* rhombohedral KYS2(10-14)/cubic Ge(110): r²SCAN+rVV10 with HSE06 band edges VBO (KYS2 relative to Ge) -2.18 eV, CBO (KYS2 relative to Ge) 0.402 eV
* cuprite Cu2O(110)/zinc-blende ZnTe(110): r²SCAN+rVV10 with HSE06 band edges VBO (Cu2O relative to ZnTe) 0.0200 eV, CBO (Cu2O relative to ZnTe) -0.0619 eV
* orthorhombic Ca2SiO4(010)/benitoite-type BaTiSi3O9(11-20): r²SCAN+rVV10 with HSE06 band edges VBO (Ca2SiO4 relative to BaTiSi3O9) 0.662 eV, CBO (Ca2SiO4 relative to BaTiSi3O9) 1.52 eV
* cubic ZnSe(110)/cubic Ge(110): r²SCAN+rVV10 with HSE06 band edges VBO (ZnSe relative to Ge) -1.55 eV, CBO (ZnSe relative to Ge) 0.124 eV; vs experimental value: the interface of Ge with ZnSe: valence band offset = 1.4 eV (in size, no intralayer), conduction band offset = 0.51 eV (in size, average value, amorphous and crystalline Ge, photoemission)